Computed values

| Formula | System | Functional | Remark | Result |
|---|---|---|---|---|
| CH3CNHCH3 on Ru(0001) | - | r2SCAN+rVV10//rev-vdW-DF2 | the same calculation in rev-vdW-DF2 missed its lab check | E_form (ref. CH4(g), NH3(g), H2(g)) 1.82 eV |
| MoH2 adsorbed on Mo(111) | - | r2SCAN+rVV10//rev-vdW-DF2 | the same calculation in rev-vdW-DF2 missed its lab check | formation energy from bulk Mo and gaseous H2 -1.34 eV |
| O at an interstitial site in low-density amorphous InGaZnO4, ρ = 5.24 g cm⁻³ | peroxide site, bond lengths at q = 0: O–In 2.14 and 2.15 Å on one end, O–Zn 2.04 Å and O–In 2.28 Å on the other, EF = EC, μ_O = ½E(O2) | r2SCAN meta-GGA | a learned potential made the glass; not checked against measurements, and a related check on crystals missed; one site in one model | charged-state formation energy (q = 0) 0.75 eV |
| substitutional N at the O site in a-InGaZnO with In:Ga:Zn = 2:1:1 | on the site of the oxygen atom that had bonds of 1.79, 1.93 and 2.08 Å to Ga, Zn and In, EF at the bottom of the conduction band, with respect to ½N2 and ½O2 | HISS | a learned potential made the glass; not checked against measurements, and a related check on crystals missed; a single hole may be bound too weakly; one site in one model | charged-state formation energy (q = 0) 4.71 eV |